* adsorbate-free Mo(110), surface Mo atom (bonded to H and 10 Mo, and to C of the adsorbate; 0.1 Å above the adsorbate-free surface's top heavy atom; one of 2 alike) beside reacted C2H4 (split into C2H2 (on Mo) and 2 × H (on Mo)), adsorbed at an areal density of 0.89/nm²: r2SCAN on r2SCAN+rVV10 geometries (remark: other products may be lower) ground-state partial charge on Mo from Bader analysis 0.38 e, final-state Bader charge of Mo, including the core-hole charge -0.07 e